Task: estimate the DFT-r2SCAN result for ZrMo2B2 (I4/mmm).
Answer: calculated electronic band gap 0.00 eV